DFT results

near-interface C interstitial in nitrided SiO2/4H-SiC on the polar faces, 5.6 Å into the amorphous SiO2 from interface 1, the Si face, (0001), of 4H-SiC against nitrided SiO2, bonded to 1 O + 1 Si at charge +2, bonded to 1 O + 2 Si at charge -1 by HISS (remark: one site in one model; one charge is only metastable; includes a wider rearrangement of the stack; not converged with the cell's size; the same calculation in HSE06 missed its lab check) => E(+2/+1) − EV in terms of the 4H-SiC valence band edge -0.12 eV